Calculated properties

intermetallic KMg2In4 (space group P4/mmm); DFT-r2SCAN; mean atomic volume 29.7 Å3/atom
Cu2BeF6 (space group Pnma); DFT-PBEsol (remark: without LO-TO splitting); highest optical phonon frequency at Γ 896 cm⁻¹